First-principles data

the aqueous cleavage of the Si-N bond of SiF2-NH in the ring SiF2NH(SiH2NH) (a cluster model of silicon nitride) by acid hydrolysis with H3O⁺, 3 further explicit waters, etchant at 1 mol/L, direct path with no adduct by DLPNO-CCSD(T)/CBS//B3LYP-D4 plus ωB97M-V/SMD solvation (remark: this method missed its lab check; no saddle was found, so a constrained structure stands in for it) => Gibbs free energy of the transition state (Si–O formation, Si–N cleavage and H transfer) relative to the separated reactants at 25 °C 39.0 kJ mol⁻¹
oxidation by aqueous H2O2 of the Ge–H bond in SiGe modeled as a Ge(GeH3)(SiH3)2–H cluster, 3 further explicit waters, etchant at 1 mol/L, one-step oxidation by ωB97M-V/SMD//B3LYP-D4 (remark: this method missed its lab check; probably too high, as this functional overestimates saddles with a long O-O bond) => activation Gibbs energy ΔG‡ with respect to separated reactants, Ge–O and H–O bonds forming, Ge–H and O–O bonds breaking, H transfer, 25 °C 159.6 kJ mol⁻¹
aqueous H2O2 oxidation of Si–H in SiH(SiH3)2-H with HF present, a cluster model of Si, 3 further explicit waters, etchant at 1 mol/L, its parts already together, one-step oxidation by DLPNO-CCSD(T)/CBS//B3LYP-D4 plus ωB97M-V/SMD solvation (remark: this method missed its lab check) => ΔG‡ vs separated reactants (Si–O and H–O formation, Si–H and O–O cleavage, transfer of 4 H, 25 °C) 145.8 kJ mol⁻¹
NH3-assisted hydrolysis of the Ta–O bond in the Ta2O5 cluster model TaO(OH)2-OTaO(OH)2 in aqueous solution, 3 further explicit waters, etchant at 1 mol/L, hydrolysis by PBE0-D3(BJ)/SMD//B3LYP-D4 (remark: this method missed its lab check; no saddle was found, so a constrained structure stands in for it; includes the metal's uptake of water; the metal may hold too few waters; forms with a further bridge, which can be much lower, were left out) => free energy barrier to Ta–O bond breaking measured from the isolated reactants at 25 °C -39.0 kJ mol⁻¹